Simulation summary

EAM (force field) predicts that TiCoPtAl (space group I-4m2) (remark: doubtful: it relaxed to a cell whose proportions differ from the given one's by over 8%) has a bulk modulus of 176 GPa.
AM05 predicts that CdZn2O3 (space group I-4m2) has an energy of formation of -1.21 eV/atom.
PBEsol predicts that marcasite-type FeSe₂ (space group #58) has a lowest optical phonon at the zone centre (negative if imaginary) of 148.9 cm⁻¹.
HSEsol+SOC predicts that C₈H₈Br₄ (space group #14) has a calculated smallest direct gap of 4.507 eV and a hole mass (harmonic mean over directions) of 1.581 m_e.
HSE06 predicts that Ge1 Si2 Ta1 W2 (space group #38) has a volume of 15.0 Å³/atom.
LDA gives Y2Se3 (space group P-3m1) a calculated band gap of 0.93 eV.
PBEsol+D3 gives Ag1 Au1 Cl6 (space group #149) (biaxially strained by +1.5% in the (0001) plane) a calculated band gap of 0.38 eV.
PET-MAD-S 1.6 (machine-learned potential) gives Be1 Se2 (space group #194) (at 2 GPa) a volume of 18.5 Å³/atom.
HSE06+D3(BJ) gives VBr2I (space group Ama2) (spins parallel) a net moment of 0.50 μB/atom.
r²SCAN+D3(BJ) gives Bi2 Cl8 Hg3 S2 (space group #12) (biaxially strained by +1.6% in the (100) plane) an energy relative to the unstrained cell of 1.781 meV/atom and a mean in-plane stress, positive in tension of 0.753 GPa.
r2SCAN predicts that V6C3P (space group R3) has a calculated band gap of 0.00 eV.
HSE06 predicts that Bi1 In2 S1 (space group #123) (remark: without LO-TO splitting) has a top optical phonon of 156 cm-1.